We ran DFT-PBEsol on Ge2Zr in No. 70 (on the lattice of TaGe2) and found that its DOS within ~0.2 eV of E_F is 0.296 states/eV per atom. When FeSe in No. 194 is calculated with OFR2, the DOS within ~0.2 eV of E_F is 1.010 states/eV per atom, the average band velocity magnitude at E_F is 3.146 10⁵ m/s, the electron spin polarization in an energy window around E_F is -37.90 % and the highest spin magnetic moment among all atomic sites is 2.343 Bohr magnetons. When Fe4NbPd in No. 216 is calculated with OFR2, the DOS within ~0.2 eV of E_F is 0.962 states/eV per atom, the electron spin polarization in an energy window around E_F is -42.44 % and the highest spin magnetic moment among all atomic sites is 1.900 Bohr magnetons. When Au2GaY3 in No. 123 (+1.5% uniaxial strain along [100], other dimensions held) is calculated with HSE12s+SOC, the DOS within ~0.2 eV of E_F is 0.468 states/eV per atom, the strain energy is 2.095 meV per atom and the uniaxial stress (tension positive) is 1.779 GPa. We ran DFT (LDA) on MgScTi in No. 129 (on the lattice of MgScZr) and found that its DOS within ~0.2 eV of E_F is 1.526 states/eV per atom. When Ag9Au in No. 123 is calculated with hybrid DFT (HSE06) (remark: doubtful), the DOS within ~0.2 eV of E_F is 0.243 states/eV per atom. We ran hybrid DFT (HSE06) on MnPt7 in No. 225 (remark: not the ground state) and found that its DOS within ~0.2 eV of E_F is 0.513 states/eV per atom, its electron spin polarization in an energy window around E_F is -19.22 %, its shear modulus (VRH average) is 91.79 GPa, its Young's modulus (Voigt–Reuss–Hill average) is 245.1 GPa, its elastic modulus C11 is 333.8 GPa and its elastic modulus C12 is 203.9 GPa. When CY2 in No. 164 is calculated with DFT-PBEsol, the DOS within ~0.2 eV of E_F is 0.992 states/eV per atom, the average band velocity magnitude at E_F is 2.299 10⁵ m/s, the direction-averaged Drude plasma frequency is 2.873 eV, the free-carrier plasma energy in the ab plane is 3.139 eV, the ħω_p,c is 2.252 eV and the directionally averaged resistivity–mean free path product is 16.40 10⁻¹⁶ Ω m². We ran r²SCAN-L on C2HfZr2 in No. 166 (on the lattice of HfTi2C2) and found that its DOS within ~0.2 eV of E_F is 0.346 states/eV per atom. When MoRu in Pm-3m (on the lattice of VRu) is calculated with DFT (LDA), the DOS within ~0.2 eV of E_F is 1.739 states/eV per atom and the average band velocity magnitude at E_F is 3.922 10⁵ m/s. When CoFe2Mn in No. 166 is calculated with hybrid DFT (HSE06), the DOS within ~0.2 eV of E_F is 0.374 states/eV per atom, the electron spin polarization in an energy window around E_F is -38.45 % and the highest spin magnetic moment among all atomic sites is 3.962 Bohr magnetons. We ran AM05 on AuCaSnZn2 in No. 107 and found that its DOS within ~0.2 eV of E_F is 0.426 states/eV per atom.